First-principles data

Task: estimate the DFT-r2SCAN result for an O atom (bonded to 3 In and 1 Ga; 3.15 Å from the defect) at interstitial H (charge +1; as a hydroxyl; nearest metals In at 2.7 Å, In at 2.7 Å, Ga at 2.9 Å, In at 3.6 Å and Ga at 4.0 Å) in amorphous InGaZnO4 of low density (5.53 g/cm³) (remark: such values missed their lab check; a learned potential made the glass).
Answer: electric quadrupole coupling constant C_Q of the O-17 nucleus 2.85 MHz and ηQ 0.57